Simulation summary

When a (100) slab of beta-KBH4 (9.3 Å film) is calculated with PBEsol+D3(BJ), the EA is 0.56 eV. When the (101) surface of Ti3Ru2Cu (P4/mmm) (8.7 Å film) is calculated with r²SCAN, the average nearest-neighbor distance is 2.530 Å, the vertical distance between the film's topmost and bottommost nuclei is 7.334 Å and the minimum distance between any two atoms is 2.442 Å. When the Va_{Zn}⁰ defect in ordered LiMg0.5Zn0.5N (R3m) (24-atom cell) is calculated with r²SCAN, the mean outward relaxation of the nearest neighbours around the defect is -0.168 Å and the maximum host-atom displacement Δr_max is 0.423 Å. When Fe4 Mn1 Sc1 (F-43m) is calculated with HSE12s, the electronic DOS in a window of about ±0.4 eV centered on the Fermi energy is 0.543 states/eV per atom, the spin polarisation of the electronic states near the Fermi level is -31.16 % and the max. atomic spin moment ms is 4.428 μB. When Ag1 Pd1 Zr1 (I4mm) is calculated with rev-vdW-DF2 (remark: doubtful: it includes the strain energy of another functional's geometry), the formation enthalpy is -0.47 eV atom⁻¹. When the Pb_{Se}⁰ defect in Pb7 S5 Se2 (I4/mmm) (28-atom cell, from the pure elements) is calculated with HSE06 (remark: doubtful: it includes the strain energy of another functional's geometry), the ΔEf is 2.31 eV. We ran HSE06 on the Ge_{i}⁰ defect in Ca1 Co1 Ge2 Ni1 (I-4m2) (25-atom cell) and found that its electronic DOS in a window of about ±0.4 eV centered on the Fermi energy is 0.281 states/eV per atom, its spin polarisation of the electronic states near the Fermi level is 12.72 %, its net spin magnetic moment per cell is 7.189 μB and its max. atomic spin moment ms is 1.660 μB. We ran HSE06 on a (100)-oriented slab of Au1 Pt1 Sn2 Sr1 (about 9 Å thick (on the ordered crystal's own axes), with Ge for the outermost Sn) (remark: doubtful) and found that its electronic DOS in a window of about ±0.2 eV centered on the Fermi energy is 0.442 states/eV per atom. When a (010) slab of Cd1 S3 Zn2 (Cc) (11.7 Å film) is calculated with PBEsol+D3(BJ), the ionisation energy is 6.00 eV. We ran PBEsol on a (111) slab of Pu1 Rh3 (Pm-3m) (6.8 Å film) and found that its specific surface energy is 2.09 J/m2. We ran r2SCAN+SOC on a (100) slab of Nb1 W4 (C2/m) (19.4 Å film) (remark: doubtful: it includes the strain energy of another functional's geometry) and found that its specific surface energy is 3.78 J/m2. When C1 Ru6 Ti2 (Fm-3m) is calculated with TPSS, the electronic DOS in a window of about ±0.4 eV centered on the Fermi energy is 0.976 states/eV per atom. When the Va_{N}⁰ defect in B3 Li1 N6 Sr4 (Im-3m) (28-atom cell) is calculated with PBEsol, the net spin magnetic moment per cell is 0.926 μB and the max. atomic spin moment ms is 0.069 μB. We ran AM05 on Sr4AlGa5 (Amm2) (remark: doubtful: it includes the strain energy of another functional's geometry) and found that its formation enthalpy is -0.39 eV atom⁻¹. When the Ni_{Zn} defect (next to 7 Ag, 2 Au and 3 Zn) in Ag5 Au2 Zn4 (C2/m) (1 in 12) is calculated with SevenNet-l3i5 (machine-learned potential), the substitution energy E_sub is 0.57 eV. When Ga6 Hf1 Ti5 (Immm) is calculated with HSE06, the electronic DOS in a window of about ±0.4 eV centered on the Fermi energy is 0.476 states/eV per atom. We ran PBEsol on a (11-20) slab of Hf1 Pd4 Sc3 (R-3m) (11.6 Å film) and found that its workfunction is 3.67 eV. We ran WC on a (11-20) slab of F6 K1 Mn1 V1 (P312) (10.9 Å film) and found that its magnetic moment is 0.78 μB/atom. We ran PBEsol on the Zr_{Mo} defect in A15 Mo3Ge (1 in 24) and found that its substitution energy E_sub is -0.51 eV. We ran SOGGA on the Va_{Ag}⁰ defect in Ag1 Mo3 (Cmmm) (36-atom cell, Mo-rich) (remark: doubtful: it includes the strain energy of another functional's geometry) and found that its ΔEf is 2.63 eV. We ran PBEsol on Sn substituting for Mn (site 1 of 2) in CoMn2TiO6 (R3) (1 in 8) (remark: doubtful: the moment doesn't fit the electron count, so bands are partly filled on this k-mesh) and found that its calculated widest band gap in the vicinity of the Fermi level is 0.354 eV and its calculated energy gap between occupied and unoccupied states is 0.000 eV. We ran PBEsol on Br6 Fr2 Pd1 (Fm-3m) (remark: without LO-TO splitting) and found that its highest optical phonon frequency at Γ is 254 cm^-1. When FeSbTe (P21/c) is calculated with HSE06, the calculated Eg^dir is 1.070 eV. We ran PBEsol on the (100) surface of Ca4BiTe2Br (I4/mmm) (6.3 Å film) and found that its ionisation energy is 4.35 eV.